At the HSE level, SrCaNI in R-3m, rhombohedral (remark: without LO-TO splitting) shows a highest phonon wavenumber at q = 0 (without LO–TO splitting) of 450 cm^-1.